Computed values

r²SCAN predicts that Tm6ReO12(21-34) [#148] (outermost layer Tm6ReO12, subsurface Tm6ReO12, from the bulk band edges) (remark: 4f levels left out) has a conduction band minimum below the vacuum level of 3.7 eV. r²SCAN gives Sn2OF5(100) [#12] (outermost layer F, subsurface F and F, from the bulk band edges) a conduction band minimum below the vacuum level of 6.0 eV. r2SCAN+U gives Tutton salt Rb2Mn(SO4)2·6H2O(010) (outermost layer O, subsurface H, from the bulk band edges) a conduction band minimum below the vacuum level of 1.4 eV. HSE06 gives spinel cadmium iron oxide(311) (outermost layer a half-occupied layer of Fe, subsurface 2 O, from the bulk band edges) a conduction band minimum below the vacuum level of 3.0 eV.